Computed values

tetragonal GaRh4Ir2Mo (P4/mmm, No. 123); GGA-PBEsol; elastic constant C33: 474.1 GPa; elastic constant C44: 207.6 GPa; max. Γ phonon freq. (computed cell): 257.2 cm^-1; alloy formation enthalpy from the P4/mmm parent compounds MoRh6Ga and MoIr6Ga: 1.694 meV atom⁻¹; polycrystalline Poisson's ratio ν (Hill average): 0.283; longitudinal acoustic velocity (polycrystalline average): 5.850 km s⁻¹
orthorhombic In2Co(1 0 0) (Fddd, No. 70), 6.4-Å-thick slab; HISS (remark: doubtful); N(E) within ~0.2 eV of EF: 0.317 states/eV per atom; spin polarisation in the vicinity of the Fermi level: 4.81 %
triclinic GaS2 (P-1, No. 2), cadmium-on-gallium substitution, 1/12 substitution; r²SCAN+D3(BJ); a-axis lattice constant: 3.671 Å; lattice parameter b: 5.042 Å; c-axis lattice parameter: 7.601 Å; average distance from the dopant site to its 4 nearest neighbors: 2.554 Å; change in average atomic volume: 1.736 %
tetragonal Y4Ge2N (I4/mmm, No. 139), arsenic-on-germanium substitution, 1/10 substitution; r²SCAN; substitution energy E_sub: -0.76 eV
monoclinic MoO2Cl2 (Cc, No. 9), neutral missing chlorine atom (site 2 of 2), 30-site supercell; HSE06 (remark: doubtful: the result may have an error that comes from the set-up or the analysis); maximum local spin moment: 0.430 μ_B
Mn3Ni (P63/mmc), (10-10) surface, 8.5 Å film; LDA (remark: doubtful: it includes the strain energy of another functional's geometry); specific surface energy: 3.61 J/m²
monoclinic PtCs2P2 (C2/c, No. 15), carbon-on-phosphorus substitution, 1/12 substitution; PBE0; cell spin magnetic moment: 1 μ_B; maximum local spin moment: 0.189 μ_B
orthorhombic Ca2SiS4(0 0 1) (Fddd, No. 70), 11.2-Å-thick slab; HSE03; valence band maximum below the vacuum level: 6.61 eV